When HgCdAs₄ (C222₁) is calculated with r2SCAN+rVV10, the average volume per atom is 25.0 Å³/atom.
When MgBe5N4 (R3m) is calculated with r²SCAN, the average volume per atom is 7.2 Å³/atom.
When Li4CoGa2 (R-3m) (no spin) is calculated with r²SCAN, the average volume per atom is 13.9 Å³/atom.
When Be₆SnTe₈ (P-42m) is calculated with r2SCAN+rVV10, the average volume per atom is 25.1 Å³/atom.